PBE+D3(BJ) run on zincblende AlP (F-43m), +0.8% biaxial strain in the (001) plane finished: orientationally averaged effective hole mass (harmonic average) = 0.412 mₑ, elastic strain energy = 1.061 meV/atom, mean in-plane normal stress in the tension-positive convention = 1.027 GPa
PBE+D3(BJ) run on NbMoSe2Te2 (P-6m2), at 4.5 GPa finished: a = 3.315 Å, c-axis length = 13.04 Å, calculated density = 8.054 g cm⁻³, average nearest-neighbor distance = 2.649 Å, d_min(Mo–first shell) = 2.528 Å, d_max from Mo to its first coordination shell = 2.528 Å